Computed values

According to r2SCAN+D3(BJ), TiTe2 (P63mc) (+4.5% biaxial strain in the (0001) plane) has an a of 3.932 Å, a unit cell dimension c of 13.04 Å, a D_calc of 5.764 g/cm^3, a mean nearest-neighbour distance of 2.793 Å, a minimum distance from Te to its nearest neighbors of 2.790 Å and a maximum distance from Te to its first-shell neighbors of 2.800 Å. Experimentally, unstrained TiTe2 (hexagonal, P-3m1) has a density of 6.34 g/cm³. According to r2SCAN meta-GGA, ordered Mg0.5Hg0.5Se0.75Te0.25 (No. 156) ((0001) plane strained biaxially by +2%) has an a of 4.471 Å, a unit cell dimension c of 14.01 Å, a D_calc of 5.577 g/cm^3, a mean nearest-neighbour distance of 2.647 Å, a minimum distance from Se to its nearest neighbors of 2.574 Å and a maximum distance from Se to its first-shell neighbors of 2.712 Å. According to r2SCAN meta-GGA, AgGa2Zr (No. 123) (at a pressure of 3 GPa) has an a of 4.174 Å, a unit cell dimension c of 3.921 Å, a D_calc of 8.232 g/cm^3, a mean nearest-neighbour distance of 2.863 Å, a minimum distance from Ag to its nearest neighbors of 2.863 Å and a maximum distance from Ag to its first-shell neighbors of 2.951 Å. According to r2SCAN meta-GGA, AlGa3N3P (No. 6) (-1.6% strain applied along the [100] axis) has an a of 5.339 Å, a lattice parameter b of 3.330 Å, a unit cell dimension c of 5.828 Å, a D_calc of 4.955 g/cm^3, a mean nearest-neighbour distance of 1.984 Å and a minimum distance from P to its nearest neighbors of 2.207 Å. At the r2SCAN meta-GGA level, B3 MgSe ((111) plane strained biaxially by +1.5%) shows an a of 5.976 Å, a D_calc of 3.216 g/cm^3, a mean nearest-neighbour distance of 2.575 Å, a minimum distance from Mg to its nearest neighbors of 2.575 Å, a maximum distance from Mg to its first-shell neighbors of 2.592 Å and a (111) out-of-plane strain of -1.135 %. Experiment gives unstrained MgSe (halite type, Fm-3m) a density of 4.27 g/cm³. At the r2SCAN meta-GGA level, C11b PdTi2 ((110) plane strained biaxially by -1.5%) shows an a of 3.102 Å, a unit cell dimension c of 9.772 Å, a D_calc of 7.143 g/cm^3, a mean nearest-neighbour distance of 2.692 Å, a minimum distance from Pd to its nearest neighbors of 2.692 Å and a maximum distance from Pd to its first-shell neighbors of 2.743 Å. Experiment gives unstrained PdTi2 (C11b, I4/mmm) a = 3.09, c = 10.04 Å. According to r2SCAN meta-GGA, Al3NbRh2 (No. 123) has an a of 2.950 Å, a unit cell dimension c of 9.889 Å, a D_calc of 7.325 g/cm^3, a mean nearest-neighbour distance of 2.612 Å and a mean bond length at the Rh site for 8-fold coordination of 2.568 Å. At the r2SCAN+D3(BJ) level, ordered TiS1.25Te0.75 (No. 156) (+1.2% strain applied along the [11-20] axis) shows an a of 3.524 Å, a unit cell dimension c of 24.84 Å, a D_calc of 4.532 g/cm^3, a mean nearest-neighbour distance of 2.528 Å, a minimum distance from Te to its nearest neighbors of 2.720 Å and a maximum distance from Te to its first-shell neighbors of 2.785 Å.